Simulation summary

Calculations on ThCu2As2 (space group P-3m1) with r²SCAN yield a formation energy of -0.74 eV per atom. With HSE, we obtain for LiCuSe (space group Pnma) a calculated least direct gap of 2.10 eV. Calculations on AgCuB₂Se₄ (space group #82) with r²SCAN yield a volume of 18.1 Å³ per atom. With HSE, we obtain for Rb₂Tl₈S₅ (space group #5) a calculated band gap of 1.21 eV.